Simulation summary

r2SCAN+rVV10 gives the reaction MoOCl3* + H2 → MoHCl3(OH)* (with further changes of bonds) on amorphous HfO₂ slab (OH density 6.7 nm⁻²) after MoOCl₄ → MoOCl₃(ads) + Cl(ads) (1.19 nm² supercell) (remark: not checked against measurements; one patch of a glass that a learned potential made; other bonds change too; the precursor's own reaction is doubtful; the reference surface relaxed to a lower form) an activation barrier (from the adsorbed state) of 1.81 eV, a transition-state energy (relative to the separated reactants) of 1.78 eV and a reaction energy (from the separated reactants to the adsorbed products, with the surface annealed) of 0.15 eV.